| crystal | symmetry | case | method | remark | result |
|---|---|---|---|---|---|
| GeBi<sub>2</sub>Sb<sub>2</sub>Te<sub>7</sub> | #156 | +1.5% biaxial (0001) strain at constant perpendicular cell length | DFT (LDA) | doubtful: the gap is so narrow that the bands may be inverted | hole effective mass (harmonic mean over directions) 0.067 m₀ |
| Te<sub>2</sub>Ta<sub>2</sub>Se<sub>9</sub> | #43 | - | DFT-PBE | - | hole effective mass (harmonic mean over directions) 0.799 m₀ |
| K<sub>2</sub>TiCl<sub>6</sub> | #14 | in the K<sub>2</sub>SnCl<sub>6</sub> lattice | DFT-PBEsol | doubtful | hole effective mass (harmonic mean over directions) 4.533 m₀ |
| GeZnO2 | R-3m | - | DFT (r2SCAN) | - | hole effective mass (harmonic mean over directions) 0.671 m₀ |
| Sr<sub>2</sub>Hf<sub>2</sub>O<sub>5</sub>Te | #97 | at 4 GPa | DFT (r2SCAN) | - | hole effective mass (harmonic mean over directions) 0.369 m₀ |
| Mg<sub>4</sub>TiSnO<sub>8</sub> | #10 | - | LDA+U | - | hole effective mass (harmonic mean over directions) 1.203 m₀ |
| Cd2SSe | - | sheet | DFT (LDA) | - | hole effective mass (harmonic mean over directions) 0.241 m₀ |
| Hf2GeSiO8 | C2 | - | DFT-PBEsol | doubtful | hole effective mass (harmonic mean over directions) 2.485 m₀ |
| SnSiC<sub>2</sub> | #156 | - | DFT (r2SCAN) | - | hole effective mass (harmonic mean over directions) 0.472 m₀ |
| KSrCO<sub>3</sub>F | #187 | - | DFT (r2SCAN) | doubtful | hole effective mass (harmonic mean over directions) 1.990 m₀ |
| CdMnSe2 | Cm | +1.6% biaxial strain in the (010) plane | DFT-PBEsol | - | hole effective mass (harmonic mean over directions) 0.957 m₀; largest local magnetic moment (spin contribution) 4.158 μ_B; E<sub>strain</sub> 2.636 meV/atom; average in-plane normal stress (+ tensile, − compressive) 1.067 GPa |
| YSc<sub>4</sub>In<sub>2</sub>N<sub>7</sub> | #160 | - | DFT-PBEsol | - | hole effective mass (harmonic mean over directions) 0.398 m₀ |
| K<sub>2</sub>SnCl<sub>6</sub> | #225 | - | PW91 | doubtful | hole effective mass (harmonic mean over directions) 1.646 m₀ |
| Sc<sub>5</sub>InN<sub>6</sub> | #10 | - | DFT-PBEsol | - | hole effective mass (harmonic mean over directions) 0.431 m₀ |
| SnSi<sub>11</sub> | #5 | in the GeSi<sub>11</sub> lattice | r2SCAN+rVV10 | - | hole effective mass (harmonic mean over directions) 0.217 m₀ |
| InAl<sub>2</sub>N<sub>3</sub> | #9 | ε<sub>biax</sub> = -2.25% in the (001) plane | DFT-PBEsol | - | hole effective mass (harmonic mean over directions) 0.794 m₀; E<sub>strain</sub> 15.16 meV/atom; average in-plane normal stress (+ tensile, − compressive) -9.193 GPa |